First-principles data

- second intermediate (IM2) in the aqueous-phase, H3PO4-promoted hydrolysis of the Si-N bond of silicon nitride modeled as the cluster Si(NH2)3-NHSiH3, 3 further explicit waters, etchant at 1 mol/L, associative path; at this point: adduct: B3LYP-D4/C-PCM length of the Si–N bond to the leaving group 1.716 Å, silicon–oxygen distance in the new bond 1.897 Å, angle between the newly bound group and the leaving group at the reaction center 88 degrees
- dipolar dissociation (DD) channel e⁻ + WH2Cl4 → Cl⁻ + [WH2Cl3]⁺ + e⁻ (gas phase): CCSD(T)//ωB97X-D3(BJ) (remark: not checked against measurements) thermochemical threshold E_th(0 K) 7.37 eV
- Cu2 La1 Sn2 (#129), relaxed using the r2SCAN functional: LAK (ρ₀λ)_a, constant mean free path 15.0 ×10⁻¹⁶ Ω m², (ρ₀λ)_c, constant mean free path 25.3 ×10⁻¹⁶ Ω m², ρ_0λ from the directionally averaged conductivity in the constant-mean-free-path approximation 17.4 ×10⁻¹⁶ Ω m²
- HfO2 on Si(110) with a SiO2 interlayer, interface 3, the second interface of SiO2 with HfO2: HSE (remark: one small model of the interface; this method missed its lab check) valence-band-edge difference, amorphous SiO2 minus amorphous HfO2 -0.66 eV, conduction-band discontinuity ΔE_c, amorphous HfO2 minus amorphous SiO2 -1.26 eV
- atomic fluorine incorporated interstitially just below the (110)-oriented Mo surface, fluorine overlayer of 5.3 atoms/nm² (3 per cell), most loosely bound atom at its most stable interstitial site 2.15–4.3 Å deep, others left adsorbed: rev-vdW-DF2 height of F relative to the top atomic plane of the clean surface -3.61 Å, r(F–nearest Mo) 2.05 Å, distance d_F–F to the nearest neighbouring F of the overlayer 5.29 Å, F Bader charge -0.81 e
- InGaZnO4 (amorphous, quench rate = 3 K/ps), In atom (with a share of the trapped electrons; neighbours O at 2.27, 2.30, 2.35, 2.44 and 2.51 Å; H at 2.03 Å; nearest metal Ga at 2.73 Å; 1.74 Å from the defect) at an O vacancy holding one H (charge -1; as H on metal; the missing O was bonded to 2 In and 1 Ga; nearest metals Ga at 1.7 Å, In at 1.8 Å, In at 2.2 Å, Ga at 3.3 Å and Zn at 3.5 Å): r²SCAN (remark: not checked against measurements; a learned potential made the glass; it may ionize in a larger cell; metals trap two of the electrons, and in HSE06 such forms are almost never as stable as charge +1; without the cell's charged background, about 0.2 eV higher per unit of positive charge; with the core hole its sign may differ) initial-state In 1s core-level binding energy shift relative to the In average in the defect-free film 0.40 eV, initial-state ΔBE(In 1s) vs. the same atom without the defect 0.27 eV
- a-Si3N4 with 4.3 NH2/nm² and 4.3 NH/nm², reaction Ru(dmbd)(CO)3 → RuC9H10O3(NH2)* (in which the surface's Si-N bond parts, with what it took from the surface in brackets; Ru(dmbd)(CO)3 = tricarbonyl(2,3-dimethylbutadiene)ruthenium) at a full inhibitor layer of acetylacetone (enol) (bound by Hacac + NH2* → C5H7O2* + NH3; 3.4 per nm²), 10 Pa gas pressure, 1.16 nm² cell: transition-state theory on r2SCAN+rVV10 (remark: not checked against measurements; from a constrained structure, not a true saddle; its edge-sharing tetrahedra may be unusually reactive; one patch of a glass that a learned potential made; other bonds change too; the slab has a lower form; with estimated vibrations) log10 of the attempt frequency for reaction from the adsorbed state in s⁻¹ at 250 °C 11.3, log10 of the surface reaction rate constant relative to the adsorbed state, k in s⁻¹, T = 250 °C -26.7
- CCCC adsorbed on Si-terminated C54-TiSi2(111): optB88-vdW//rev-vdW-DF2 (remark: the same calculation in rev-vdW-DF2 missed its lab check; the surface itself rearranges) formation energy relative to CH4(g) and H2(g) 6.87 eV
- amorphous Si36F8O68 representing fluorosilicate glass (SiOF) with 7 at.% F, reaction Si-F + H2O → Si-OH + HF of one molecule with one Si-F bond, one 1.58 Å bond taken as typical, bond lengths at the attacked Si: 1.58 Å to F and 1.60, 1.62, 1.62 Å to O, outgoing F attached to 1 Si: r2SCAN on r2SCAN+rVV10 geometries (remark: the same calculation in r2SCAN+rVV10 missed its lab check on reaction energies; the glass is a bond-switching model) net reaction energy (zero at infinitely separated molecule and glass, byproduct evolved as free gas, exothermic negative) 0.38 eV
- Si_Al at the 180° domain wall parallel to (11-20) in hexagonal wurtzite AlN, armchair IDB, charge state q = +1, defect coverage of 1 per 107 Å² of domain wall: LDA on r2SCAN+rVV10 geometries (remark: not checked against measurements; uncorrected for its images' field, which can attract the wall) energy of attraction between the defect and the domain wall (negative if they repel) 0.038 eV, unsigned energy difference of the defect between the two domains 0.000 eV
- Al5 Mo1 (#182), relaxed using the r2SCAN functional: PBEsol + Boltzmann transport with a constant mean free path (remark: not checked against measurements) transverse orbital magnetoresistance Δρ/ρ at Bλ = 100 T nm (averaged over three axes) 0.68 %, transverse orbital magnetoresistance Δρ/ρ at Bλ = 1000 T nm (averaged over three axes) 21 %, orbital Δρ_∥/ρ_0 averaged over three axes at Bℓ = 100 T·nm 0.17 %, orbital Δρ_∥/ρ_0 averaged over three axes at Bℓ = 1000 T·nm 6.4 %
- the gas-phase dissociative ionization e⁻ + ClO2 → ClO⁺ + O + 2 e⁻: r2SCAN-D4//ωB97X-D3(BJ) (remark: not checked against measurements) thermochemical threshold E_th(0 K) 13.50 eV